We ran optB88-vdW on trigonal TaWSiC3 (space group P3m1) (remark: without LO-TO splitting) and found that its maximum zone-center phonon frequency (no LO-TO splitting) is 725 cm^-1.

We ran HSE on monoclinic Mg2Hg4Se5S (space group Cm) (under biaxial strain of +0.75% in the (100) plane) (remark: without LO-TO splitting) and found that its maximum zone-center phonon frequency (no LO-TO splitting) is 329 cm^-1.

When trigonal ZrMoSe3Te (space group P3m1) (at 4 GPa) is calculated with r2SCAN+rVV10 (remark: without LO-TO splitting), the maximum zone-center phonon frequency (no LO-TO splitting) is 339 cm^-1.

We ran r²SCAN on rhombohedral In4AlAs3Sb2 (space group R3m) (remark: without LO-TO splitting) and found that its maximum zone-center phonon frequency (no LO-TO splitting) is 318 cm^-1.